First-principles data

Crystal  Space group  Case  Theory  Remark  Surface energy γ [J m-2]
Ti2Ag(101)  I4/mmm  5.6 Å slab  HISS  doubtful: it includes the strain energy of another functional's geometry  2.06
CuZn2P2O8(001)  P-1  12.3 Å slab  SevenNet-0 (machine-learned potential)  -  0.22
Pt3Pd2Zn4(10-11)  P-3m1  10.1 Å slab  DFT-r2SCAN  -  1.55
Ru2BiO6(11-20)  P-31m  10.4 Å slab  DFT-PBEsol  -  1.19
SrAgP(11-20)  P6_3/mmc  6.5 Å slab  DFT-PBEsol  -  1.05
Ti3TaIn2  P4/mmm  (110) surface, 9.3 Å film  WC  doubtful: it includes the strain energy of another functional's geometry  1.85
EuRhSi3(100)  I4mm  4.2 Å slab  MACE-MPA-0 (machine-learned potential)  -  1.04
NiAu4Cu5(110)  P4/mmm  4.1 Å slab  EAM (force field)  -  1.40
Ru2Rh2NiAl5  P4mm  (110) surface, 8.4 Å film  DFT-r2SCAN  -  2.22
Pt4Au(100)  I4/m  9.4 Å slab  DFT-HSE06  doubtful: it includes the strain energy of another functional's geometry  1.85
FeAl (iron monoaluminide)  Imma  (001) surface plane, 16.3 Å slab  MS-PBEl  doubtful: it includes the strain energy of another functional's geometry  1.65
ZrNbNiSi2(100)  C2/m  8.7 Å slab  optB88-vdW  doubtful: it includes the strain energy of another functional's geometry  2.67
BaLaNO(11-20)  R3m  9.4 Å slab  MACE-MPA-0 (machine-learned potential)  -  0.84
NaTaN2(110)  I-42d  7.5 Å slab  DFT-r2SCAN  -  2.01
Ti5NbAl6(001)  Immm  17.8 Å slab  HSEsol  doubtful: it includes the strain energy of another functional's geometry  1.94
ZnCN2 (zinc cyanamide)  I-42d  (110) surface plane, 15.5 Å slab  DFT-PBEsol  -  0.37